* ScPd2Ga4 (R-3m, no. 166), -1% strain applied along the [11-20] axis: DFT-PBEsol V/N 16.3 Å³ per atom